Computed values

Q: What does r²SCAN give for hexagonal SnVSe2 (space group P-6m2, no. 187)?
A: The modulus of rigidity (G) is 24.3 GPa, the E is 63.1 GPa, the Poisson's ratio σ is 0.30, the D_calc is 6.03 g/cm3, the bulk modulus under hydrostatic loading is 52.3 GPa and the universal elastic anisotropy index is 4.1.

Task: estimate the HSE result for CsK2TcO4 (space group I-42m).
Answer: calculated band gap 2.61 eV

Task: estimate the HSE result for cubic Ac2CuNiO6 (space group Fm-3m, no. 225).
Answer: calculated single-spin-channel band gap 3.67 eV

Q: What does r²SCAN give for cubic Cu7Al (space group Fm-3m, no. 225)?
A: The enthalpy of formation is -0.09 eV/atom.

Task: estimate the r²SCAN result for orthorhombic Y2Ni3Zn (space group Fmmm, no. 69).
Answer: orbital-resolved DOS at EF for Y 4d (eV⁻¹ per Y atom) 0.82, orbital-resolved DOS at EF for Ni 3d (eV⁻¹ per Ni atom) 0.54 and orbital-resolved DOS at EF for Zn 3d (eV⁻¹ per Zn atom) 0.015

Task: estimate the r²SCAN result for rhombohedral Gd2Fe17.
Answer: L* (CIELAB colour) 78, a* coordinate in CIELAB color space 1, CIELAB yellow-blue coordinate b* 1 and CIELAB chroma C* 1

Q: What does r²SCAN give for RbGa3(SeO3)2F6 (space group P63mc)?
A: The valence-band hole effective mass within the ab plane is 10 m0.

Q: What does r²SCAN give for orthorhombic Sc2ZrFe (space group Cmcm, no. 63)?
A: The ρλ along the worst axis is 52.3 ×10⁻¹⁶ Ω m².

Task: estimate the r²SCAN result for orthorhombic La2Pd9Ga (space group Cmmm, no. 65).
Answer: unscreened Drude plasma energy 3.59 eV, minimum principal-axis bare plasma energy ħω_p,min 3.03 eV, lowest plasmon energy 9.71 eV, Q_LSP (−ε′/ε″) at 633 nm 0.20, solar absorptivity of the opaque material 40 % and daylight transmittance of a 10 nm film 23 %

Task: estimate the r²SCAN+U+rVV10 shifted to the HSE06 gap result for triclinic Co9FeO20 (space group P-1, no. 2).
Answer: 589 nm index of refraction with vibration direction nearly normal to (001) 2.59, 589 nm refractive index along an indicatrix axis inclined at 20° to a 3.37 and refractive index at 589 nm for light polarized at 39° to b 3.50

Task: estimate the r²SCAN result for tetragonal Zr2Pd2GaSb (space group I-42d, no. 122).
Answer: dE_g/dP 7.5 meV/GPa, calculated volume deformation potential of the band gap aV -0.97 eV, calculated direct band gap deformation potential ∂Eg,dir/∂ln V -0.97 eV and bulk modulus under hydrostatic loading 130 GPa

Task: estimate the r²SCAN shifted to the HSE06 gap result for trigonal KMoTeO6 (space group P-31c, no. 163).
Answer: calculated onset energy in excess of the band gap Eg 0.30 eV, direct absorption onset at α = 10 μm⁻¹ 2.16 eV, direct optical absorption coefficient α at λ = 589 nm 0.00 per μm and limiting efficiency of a 0.5-micrometre-thick solar cell based on the direct absorption spectrum 16.4 %